| Crystal | Symmetry | Case | Functional | Result |
|---|---|---|---|---|
| AsBGaP | R3m | biaxially strained by -1.2% in the (0001) plane | evGW0@r2SCAN | calculated smallest direct gap 2.327 eV |
| TaV₄W₄ | I4/mmm | - | r2SCAN+rVV10 | volume 15 Å³/atom |
| Mg₃SSe₂ | Pm | - | r²SCAN | energy of formation -1.5 eV/atom |
| full-Heusler Co₂GaZr | Fm-3m | - | GGA-PBEsol | volume 13 Å³/atom |